Computed values

We ran r²SCAN on a (110)-oriented chalcopyrite CuGaS<sub>2</sub> surface in I-42d, tetragonal (d<sub>slab</sub> = 9.4 Å) and found that its valence band maximum below the vacuum level is 5.5 eV.